Task: estimate the HSE06 result for Au at a substitutional site (Au_C) in diamond (C) (charge -2, spin 1/2, about Cs symmetry, nucleus: C with 4 C at 1.52 to 1.55 Å, 5.35 Å from the atom with the most spin, mean of 2 alike).
Answer: isotropic ¹³C hyperfine coupling a 25.5 MHz, axial ¹³C hyperfine coupling b (A∥ = a + 2b) 1.90 MHz, net spin on the atom (in its Voronoi cell) 0.016 electrons, net s spin on the atom (in its PAW sphere) 0.004 electrons and net p spin on the atom (in its PAW sphere) 0.009 electrons

Task: estimate the r²SCAN on HSE06 geometries result for C on Si's site next to a vacancy of Si in 3C-SiC [F-43m] (3C polytype, charge -1, spin 3/2, about Cs symmetry, nucleus: C with 4 C at 1.57 to 1.67 Å, part of the defect, 1.57 Å from the atom with the most spin) (remark: in a test radical the isotropic part was over 25% off the all-electron value).
Answer: isotropic ¹³C hyperfine coupling a -8.03 MHz and axial ¹³C hyperfine coupling b (A∥ = a + 2b) 0.36 MHz